A surface Zn atom (bonded to 4 O, and to O of the adsorbate; 1.1 Å below the adsorbate-free surface's top heavy atom; one of 2 alike) beside the adsorbed product of the step OH* + EtOH → OEt* + H2O on hydroxylated (0001) slab of wurtzite ZnO (bridging OH: 5.6 nm⁻²) (coverage = 0.92/nm2) was studied in r2SCAN+rVV10 (remark: the slab has an unscreened polarization field; the product may have lower forms), where its shortest Zn–O bond length equals 1.98 Å, its longest Zn–O bond equals 2.21 Å and its Zn–O(ads) bond length equals 2.21 Å.